DFT results

The reaction Si-H* + GeH4 → Si-GeH3* + H2 on hydrogen-terminated silicon (110) surface with one H atom on each topmost Si (slab cell with a surface area of 1.25 nm²) was studied in HSE06-D3(BJ)//r2SCAN+rVV10 (remark: r2SCAN+rVV10 missed its lab check on barriers), where its activation barrier (from the adsorbed state) equals 2.42 eV and its transition-state energy (relative to the separated reactants) equals 2.21 eV. The etch step (*O)SiF3 + FNO(g) → *ONO + SiF4(g) (FNO breaking the last Si-O back bond; once the site has reacted with 1 HF) on F-covered SiO₂(0001) (α-quartz, 9.7 F/nm²) (1.44 nm² slab model) was studied in RPBE//r2SCAN+rVV10 (remark: r2SCAN+rVV10 missed its lab check on barriers; a lower path may exist), where its activation barrier (from the adsorbed state) equals 1.76 eV, its transition-state energy (relative to the separated reactants) equals 1.85 eV, its reverse barrier (from the adsorbed products) equals 1.74 eV and its overall barrier (largest rise from any state to a later one, desorption included) equals 1.85 eV. The reaction SiMe3(NMe2) → SiMe3* + NMe2* (dissociative adsorption) on m-WO₃(001) (clean) (lateral cell area of 1.08 nm²) was studied in r2SCAN+rVV10 (remark: this method missed its lab check on barriers; the path was followed in a higher electronic state), where its activation barrier (from the adsorbed state) equals 1.58 eV, its transition-state energy (relative to the separated reactants) equals 0.61 eV and its overall barrier (largest rise from any state to a later one) equals 1.58 eV. Within optB88-vdW//r2SCAN+rVV10, the reaction O-H* + SiMe2(tBu)(NMe2) → O-SiMe2(tBu)* + HNMe2 (SiMe2(tBu)(NMe2) = (tert-butyl)(dimethylamino)dimethylsilane) on amorphous Al₂O₃ surface bearing 7.2 OH groups per nm² (slab cell with a surface area of 1.11 nm²) (remark: r2SCAN+rVV10 missed its lab check on barriers; one patch of a glass that a learned potential made; the saddle may be that of another motion; the slab has a lower form) is found to have an activation barrier (from the adsorbed state) of 1.20 eV and a transition-state energy (relative to the separated reactants) of -0.05 eV. Within optB88-vdW//r2SCAN+rVV10, the reaction MoCl5 → MoCl5* (between the inhibitors) at a full inhibitor layer of methanethiol (bound by MeSH → CH3S* + ½ H2; 6.2 per nm²) on bare TiN(100) (1.78 nm² cell) (remark: not checked against measurements; its electronic state is in doubt; the adsorbed precursor is ionized, so this holds only at about one per cell; the top may be a constrained point on the way into the layer) is found to have an activation barrier (from the adsorbed state) of 0.31 eV. The reaction [C6H6N]* + MoCl5 → Cl* + [C6H6N]MoCl4 at a full inhibitor layer of aniline (bound by aniline + OH* → C6H6N* + H2O; 3.9 per nm²), less one molecule per cell, on amorphous Ta₂O₅ surface bearing 4.7 OH groups per nm² (slab cell with a surface area of 1.27 nm²) was studied in HSE06-D3(BJ)//r2SCAN+rVV10 (remark: not checked against measurements; an unconfirmed saddle; one patch of a glass that a learned potential made; the adsorbed precursor is ionized, so this holds only at about one per cell; the slab has a lower form), where its activation barrier (from the adsorbed state) equals 0.42 eV. The reaction MoOF4 → MoF4* + O* at a full inhibitor layer of acetylacetone (enol) (bound by Hacac → C5H7O2* + ½ H2; 2.7 per nm²) on W (110), bare (slab cell with a surface area of 1.48 nm²) was studied in r2SCAN+rVV10 (remark: not checked against measurements; from a constrained structure, not a true saddle; the adsorbed precursor is ionized, so this holds only at about one per cell), where its activation barrier (from the adsorbed state) equals 1.34 eV. Within r2SCAN+rVV10, the reaction B-N + NH3 → B-NH2 + H-N of one molecule with one B-N bond in amorphous sp² network of BN (single typical site: bond length 1.5 Å, B under attack with 3 N neighbors, departing N with 3 B neighbors and angles to the bond of 114° and 115°) (remark: barely checked against measurements; the glass is a bond-switching model; other bonds change too; probably about 0.2 eV too low, to judge by coupled cluster on molecules; the highest of 2 saddles; includes the molecule's move from another atom, where it may react more easily) is found to have an activation barrier (from the molecule's lowest state beside the bond) of 1.77 eV. The reaction Si-CH3 + NH3 → Si-NH2 + CH4 of one molecule with one Si-CH3 bond in low-k organosilicate glass (SiCOH) with a 2:3 CH3:Si ratio (Si₂₇C₁₈O₄₅H₅₄ supercell) (for the bond with the lowest-energy transition state found) was studied in r2SCAN on r2SCAN+rVV10 geometries (remark: barely checked against measurements; the glass is a bond-switching model; probably about 0.2 eV too low, to judge by coupled cluster on molecules), where its activation barrier (from the molecule's lowest state beside the bond) equals 1.47 eV. Within rev-vdW-DF2//r2SCAN+rVV10, the reaction Co(CO)3(NO) → Co(CO)2(NO)* + CO on a-Si₃N₄ surface bearing 4.3 NH₂ groups and 4.3 NH groups per nm² (slab cell with a surface area of 1.16 nm²) (remark: r2SCAN+rVV10 missed its lab check on barriers; its edge-sharing tetrahedra may be unusually reactive; one patch of a glass that a learned potential made; the adsorbed and transition states count from slightly different forms of the surface; the slab has a lower form) is found to have an activation barrier (from the adsorbed state) of 1.03 eV. Within r2SCAN+rVV10, the reaction SiH2(g) → SiH2* (addition to dangling bonds; one Si atom bonds to the bare site) at a bare Si atom on 4H-SiC(11-20) that is otherwise covered with H (next to an H-covered C atom, in-plane cell area 1.07 nm²) (remark: this method missed its lab check on barriers; no saddle was found) is found to have an activation barrier (from the start of the path) of 0.00 eV. The reaction Ga(CH3)3(g) + H* → Ga(CH3)2* + CH4(g) (exchange with a surface group; the molecule's C atom bonds to the surface group's H atom, and the rest of the molecule stays on the surface) at a surface N atom on H-covered GaN(000-1) surface (75% H coverage of the top-layer atoms, lateral cell area 1.05 nm²) was studied in HSE06-D3(BJ)//r2SCAN+rVV10 (remark: not checked against measurements), where its activation barrier (from the adsorbed state) equals 1.54 eV, its transition-state energy (relative to the separated reactants) equals -0.40 eV and its reverse barrier (from the adsorbed products) equals 0.89 eV.